Q: What does PBEsol give for SrTaPt intermetallic (P4/nmm)?
A: The resistivity times mean free path, ρλ (in the basal plane) is 12.58 10⁻¹⁶ Ω m², the Poisson's ratio (Hill average) is 0.316, the longitudinal speed of sound in a polycrystal is 3.409 km/s, the transverse speed of sound in a polycrystal is 1.767 km/s and the elastic Debye temperature is 201.3 K.

Q: What does PBEsol give for Ti3PtZn2 intermetallic (P4mm) (remark: without LO-TO splitting)?
A: The highest zone-center phonon frequency is 291 cm-1.

Task: estimate the LDA result for Ga2In2As3Sb (Fmm2).
Answer: volume 26.2 Å³/atom

Task: estimate the HSE06 result for rutile germanium(IV) oxide (+4.5% shear strain between [001] and [110]).
Answer: lowest optical phonon at the zone centre (negative if imaginary) 171.9 cm⁻¹